Calculated properties

Experiment gives MnTiF6 (VF3 type, R-3c) a density of 3.09 g/cm³ (powder, X-ray density).
Q: What does r2SCAN+U give for manganese hexafluorotitanate (MnTiF<sub>6</sub>) (space group R-3)?
A: The density is 3.21 g/cm^3 and the signed distance to the hull of all other phases (positive above) is -68 meV atom⁻¹.

Q: What does r2SCAN give for LiThGeF<sub>7</sub> (space group P1)?
A: The ΔH<sub>f</sub> is -3.48 eV per atom.